DFT results

r²SCAN+rVV10 run on free-standing β-Ga2O3 (001) slab (C2/m phase) with 6 cation layers, indexed on a 12.2 × 3.0 × 5.8 Å cell, 2×1 cell, with 1 × (O added as a peroxide) on each face per 37 Å² cell (remark: not checked against measurements) finished: average bond length of 2-fold coordinated surface O = 1.85 Å, average Bader charge on surface O atoms bonded to 2 cations = -1.25 e, average bond length of 3-fold coordinated surface O = 1.93 Å, average Bader charge on surface O atoms bonded to 3 cations = -1.25 e, average bond length of 4-fold coordinated surface O = 1.99 Å, average Bader charge on surface O atoms bonded to 4 cations = -1.31 e